[HSE06-D3(BJ)//r²SCAN+rVV10] amorphous SiO2 with 4.1 Si-CH3 per nm², etch step (*O)3Si(CH3) + H2O(g) → (*O)2Si(CH3)(OH) + *OH (H2O breaking the Si-O back bond), at the Si that starts bonded to O at 1.61, O at 1.64, O at 1.66 and C at 1.84 Å, whose 1.66 Å bond breaks, 1.45 nm² cell (remark: one patch of a glass that a learned potential made; one site of one small amorphous model): computed gap of the thin slab with its surface states (before the step) = 6.96 eV, highest occupied level of the slab (before the step, relative to vacuum) = -7.94 eV, lowest unoccupied level of the slab (before the step, relative to vacuum) = -0.98 eV, computed gap of the thin slab with its surface states (at the transition state) = 6.81 eV
[r²SCAN+rVV10] H-Si(100) surface (2×1, 1 H on each dimer atom), etch step (*Si)SiH3 → *SiH + SiH2(g) (SiH2 leaving; once the site has reacted with 2 H2), 1.18 nm² slab model (remark: its k-points omit Γ, so the gap may be too wide; the saddle covers only part of the step): computed gap of the thin slab with its surface states (at the transition state) = 1.77 eV